First-principles data

[VASP (PBEsol with hybrid band edges)] CuI:Li ([Li] = 10^16.5 cm⁻³, growth temperature 350 °C, anion share 0.75): log₁₀(p/cm⁻³) = 19.14, acceptor level EA = 0.150 eV
[VASP (PBEsol with hybrid band edges)] WS2, doped with 10^20.7 cm⁻³ Ta, grown at 1100 °C with anion share 0.9: log₁₀(p/cm⁻³) = 20.70, dopant supersaturation = 0.220 eV
[our DFT code (r2SCAN)] 3C-SiC, doped with 10^18 cm⁻³ Al, grown at 1800 °C with anion share 0.8: log₁₀(p/cm⁻³) = 17.91, acceptor level EA = 0.0839 eV, dopant supersaturation = -1.25 eV
[VASP (PBEsol with hybrid band edges)] CdTe, doped with 10^16.5 cm⁻³ Ag, grown at 900 °C with anion share 1: log₁₀(p/cm⁻³) = 17.28, log₁₀ of the concentration of compensating charges in cm⁻³ = 16.43
[VASP (PBEsol with hybrid band edges)] ZnTe:Li ([Li] = 10^17 cm⁻³, growth temperature 570 °C, anion share 1): log₁₀(p/cm⁻³) = 16.94, log₁₀ of the concentration of compensating charges in cm⁻³ = 15.47, log₁₀(solubility/cm⁻³) = 19.99, dopant supersaturation = -0.502 eV
[VASP (PBEsol)] Li-doped (10^17.33 cm⁻³) ZnSe alloyed with 3% ZnS and grown at 1000 °C with an anion share of 1: log₁₀(p/cm⁻³) = 18.25, log₁₀ of the concentration of compensating charges in cm⁻³ = 15.84, dopant supersaturation = -1.19 eV
[our DFT code (r2SCAN)] BP:Be ([Be] = 10^19 cm⁻³, growth temperature 1100 °C, anion share 0): log₁₀(p/cm⁻³) = 18.85, acceptor level EA = 0.0727 eV, dopant supersaturation = -0.195 eV
[VASP (PBEsol with hybrid band edges)] Si, doped with 10^19.9 cm⁻³ Ga and 10^16 cm⁻³ P, grown at 1100 °C with 10^−4 bar of hydrogen, annealed at 600 °C: log₁₀(p/cm⁻³) = 19.90, acceptor level EA = 0.0431 eV, dopant supersaturation = 0.0107 eV